Calculated properties

## Cu3RuMg4 in P4/mmm, lattice fixed to that of Mg4RuAg3
r²SCAN results
average nearest-neighbour interatomic distance: 2.792 angstrom
mean first-shell distance at the Cu site: 2.975 angstrom

## Sn2ZnNi9 in P4/mmm, lattice fixed to that of Ni9ZnGa2
PBEsol results
average nearest-neighbour interatomic distance: 2.453 angstrom
average nearest-neighbor distance at the 12-coordinate Sn site: 2.523 angstrom